Computed values

Task: estimate the r2SCAN result for LaNi$_2$Ga$_3$ intermetallic (space group Cmcm, No. 63).
Answer: bulk modulus B$_0$ 110 GPa